Computed values

- AlAsO4 (space group C222_1, orthorhombic): r2SCAN+SOC hole-band spin splitting 0.00 meV, spin splitting Δ_CB 0.00 meV